Simulation summary

Q: What does r²SCAN give for N on O's site in amorphous InGaZnO4 (at an O site originally bonded to Zn at 1.91 Å, In at 2.16 Å, In at 2.16 Å, In at 2.29 Å) (remark: a learned potential made the glass; not checked against measurements, and a related check on crystals missed; a single hole may be bound too weakly; one site in one model)?
A: The effective electron–electron correlation energy U is 0.54 eV.